## bare W(110), ordered monolayer of the phosphonic acid C11H23O3P (R-PO(OH)2 → RPO3H* + ½ H2, R = undec-10-enyl), 3.54 molecules per nm², 1 per cell
rev-vdW-DF2 results
remark: not checked against measurements
monolayer formation energy per molecule from the uncoated substrate and the vapor (negative values favorable): -3.50 eV
reaction energy per unit area relative to the uncoated surface and gas-phase molecules (negative = favorable): -12.4 eV/nm²
substrate work function before coating: 5.06 eV

## tetragonal ordered AlSb0.5As0.5 [P-4m2, no. 115], Re substituting for Al, an ordered alloy
r²SCAN+rVV10 results
Bader charge of the Re atom in charge state +2: 0.34 e
Bader charge of the Re atom in charge state 0: 0.20 e

## LiF(100), ligand transfer F* + Zn(acac)2 → acac* + ZnF(acac), which hands acac to a top Li atom (originally bonded to 5 F), 1.18 nm² cell
r²SCAN+rVV10 results
remark: this method missed its lab check on barriers; a higher saddle may lie on the way; crowded by its periodic images; no saddle was found; the ligand ends on another atom
activation energy from the adsorbed state: 2.85 eV
overall activation energy with desorption included, taken as the largest climb from any state to a later one: 2.85 eV

## wet-etch reaction in which HF in water breaks the Si-Si bond of silicon modeled as a SiF3-SiH2SiH3 cluster, 3 further explicit waters, etchant at 1 mol/L, associative path
DLPNO-CCSD(T)/CBS//B3LYP-D4 plus ωB97M-V/SMD solvation results
remark: this method missed its lab check; the change with temperature is unreliable; B3LYP-D4 and ωB97M-V disagree, so the saddle may be misplaced
log10 of the per-bond transition state theory rate in s⁻¹ at 80 °C in 1 M etchant: -3.1